CaKAs (100) surface [P4/nmm, #129], 5.1 Å film; HSE06; theoretical lowest direct bandgap: 1.301 eV
orthorhombic CdSnSCl2 [Cmcm], atomically thin sheet, 2L; HSE12s; theoretical lowest direct bandgap: 3.506 eV; orientationally averaged effective hole mass (harmonic average): 3.356 m0
Mg<sub>8</sub>SiSn<sub>3</sub> (111) surface [Pm-3m, #221], 3.8 Å film; evGW0@r²SCAN; theoretical lowest direct bandgap: 1.298 eV
scheelite-type ZnSrF<sub>4</sub> (001) surface, 8.7 Å film; r2SCAN; theoretical lowest direct bandgap: 5.715 eV
Bi<sub>2</sub>CaO<sub>6</sub> (11-20) surface [P-31m, #162], 5.5 Å film; r2SCAN; theoretical lowest direct bandgap: 1.237 eV
Li<sub>2</sub>KF<sub>3</sub> (100) surface [I4/mmm, #139], 3.8 Å film; HSE06; theoretical lowest direct bandgap: 7.673 eV
Na<sub>2</sub>FrAsS<sub>4</sub> (100) surface [I-42m, #121], 10.8 Å film; HISS; theoretical lowest direct bandgap: 3.770 eV
MgAl2GeO6 [C2/c], (110) surface, 12.5 Å film; HSE06; theoretical lowest direct bandgap: 3.599 eV